Calculated properties

formula	space group	system	method	remark	result
AgTeS$_{2}$	Pmn2$_{1}$, #31	+2% biaxial (010) strain at constant perpendicular cell length	r2SCAN	-	energy difference ΔE with respect to the unstrained lattice 3.213 meV/atom; mean in-plane normal stress in the tension-positive convention 0.979 GPa
Mn$_{2}$CoFe$_{3}$	C2/m, #12	(001) in-plane biaxial strain of -0.8%	MEAM (force field)	-	energy difference ΔE with respect to the unstrained lattice 0.914 meV/atom; mean in-plane normal stress in the tension-positive convention -1.565 GPa
Al$_{3}$TiHf$_{4}$	Fmmm, #69	+4.5% biaxial (001) strain at constant perpendicular cell length	CHGNet 0.3.0 (machine-learned potential)	-	energy difference ΔE with respect to the unstrained lattice 48.68 meV/atom; mean in-plane normal stress in the tension-positive convention 8.174 GPa
SnGe$_{2}$SSe$_{5}$	Cm, #8	(001) in-plane biaxial strain of +1.6%	PET-OMat-S+D3(BJ) (machine-learned potential)	-	energy difference ΔE with respect to the unstrained lattice 4.479 meV/atom; mean in-plane normal stress in the tension-positive convention 1.856 GPa
Co$_{8}$Cr	I4/mmm, #139	ε = +2.4% along [100], all other strain components zero	SevenNet-0 (machine-learned potential)	-	energy difference ΔE with respect to the unstrained lattice 3.922 meV/atom; σ (uniaxial, tension positive) 4.936 GPa
ordered Si$_{1.5}$Ge$_{0.5}$C	Cm, #8	(001) in-plane biaxial strain of +1.5%	SevenNet-l3i5 (machine-learned potential)	-	energy difference ΔE with respect to the unstrained lattice 2.591 meV/atom; mean in-plane normal stress in the tension-positive convention 1.652 GPa
Cd6Zn2Se5Te3	P3m1	+1.5% shear strain between [0001] and [1-100]	r2SCAN	-	energy difference ΔE with respect to the unstrained lattice 0.279 meV/atom; shear stress τ 0.201 GPa
Ni$_{9}$TiZrY	R3m, #160	(0001) in-plane biaxial strain of +2%	SevenNet-0 (machine-learned potential)	-	energy difference ΔE with respect to the unstrained lattice 8.254 meV/atom; mean in-plane normal stress in the tension-positive convention 4.765 GPa
Zn3SSeTe	Imm2	-3% uniaxial strain along [010]	r2SCAN	-	energy difference ΔE with respect to the unstrained lattice 5.695 meV/atom; σ (uniaxial, tension positive) -2.600 GPa
TaLu$_{2}$LaO$_{7}$	Cmcm, #63	(001) in-plane biaxial strain of +1.5%	SevenNet-0+D3(BJ) (machine-learned potential)	-	energy difference ΔE with respect to the unstrained lattice 5.242 meV/atom; mean in-plane normal stress in the tension-positive convention 4.168 GPa
Mo2Ni	I4/mcm	+1.6% biaxial strain in the (001) plane	PET-OMAD-S (machine-learned potential)	-	energy difference ΔE with respect to the unstrained lattice 8.230 meV/atom; mean in-plane normal stress in the tension-positive convention 5.905 GPa
C12H8O4S4	C2221	+2.4% biaxial strain in the (001) plane, other dimensions held	rVV10	-	energy difference ΔE with respect to the unstrained lattice 2.125 meV/atom; mean in-plane normal stress in the tension-positive convention 1.090 GPa
Cd$_{4}$OS$_{3}$	Pmn2$_{1}$, #31	ε = +3% along [100], all other strain components zero	PBEsol	doubtful: two programs disagree under PBEsol	energy difference ΔE with respect to the unstrained lattice 5.525 meV/atom
InGaO3	P61	-3% uniaxial strain along [0001]	PET-MAD-S 1.6 (machine-learned potential)	-	energy difference ΔE with respect to the unstrained lattice 3.427 meV/atom; σ (uniaxial, tension positive) -2.200 GPa
A15 V3Au	Pm-3n	-0.5% uniaxial strain along [001]	CHGNet 0.3.0 (machine-learned potential)	-	energy difference ΔE with respect to the unstrained lattice 0.117 meV/atom; σ (uniaxial, tension positive) -0.554 GPa
Al$_{4}$Au$_{3}$La$_{2}$Ge	P$\bar{4}$m2, #115	ε_[100] = -3%, uniaxial	PET-OMat-S (machine-learned potential)	-	energy difference ΔE with respect to the unstrained lattice 6.356 meV/atom; σ (uniaxial, tension positive) -3.141 GPa
ZnMn2TiO6	R3	+1.5% biaxial strain in the (0001) plane, other dimensions held	PET-OMat-S (machine-learned potential)	-	energy difference ΔE with respect to the unstrained lattice 5.477 meV/atom; mean in-plane normal stress in the tension-positive convention 5.185 GPa
brookite (TiO$_{2}$)	-	(001) in-plane biaxial strain of -1.5%	Buckingham (force field)	-	energy difference ΔE with respect to the unstrained lattice 4.406 meV/atom; mean in-plane normal stress in the tension-positive convention -4.491 GPa
MgCaSr$_{2}$Cl$_{8}$	Cmmm, #65	(100) in-plane biaxial strain of +2%	r2SCAN	-	energy difference ΔE with respect to the unstrained lattice 4.428 meV/atom; mean in-plane normal stress in the tension-positive convention 1.331 GPa
MoIr3	P63/mmc	-1.5% biaxial strain in the (0001) plane, other dimensions held	MACE-MPA-0 (machine-learned potential)	-	energy difference ΔE with respect to the unstrained lattice 21.26 meV/atom; mean in-plane normal stress in the tension-positive convention -16.51 GPa
AlIn$_{5}$As$_{2}$P$_{4}$	P1, #1	(010) in-plane biaxial strain of +0.5%	PET-OMAD-S+D3(BJ) (machine-learned potential)	-	energy difference ΔE with respect to the unstrained lattice 0.396 meV/atom; mean in-plane normal stress in the tension-positive convention 0.512 GPa
Co$_{4}$Ir	C2/m, #12	ε_[100] = -2.4%, uniaxial	PET-OMat-S (machine-learned potential)	-	energy difference ΔE with respect to the unstrained lattice 6.501 meV/atom; σ (uniaxial, tension positive) -7.523 GPa
bcc Nb	-	(110) in-plane biaxial strain of +1.6%	GFN1-xTB (tight binding)	-	energy difference ΔE with respect to the unstrained lattice 4.572 meV/atom; mean in-plane normal stress in the tension-positive convention 1.964 GPa
Cs2Cu2Cd2Se3S	Cm	+0.75% uniaxial strain along [100]	PBEsol	-	energy difference ΔE with respect to the unstrained lattice 0.108 meV/atom; σ (uniaxial, tension positive) 0.166 GPa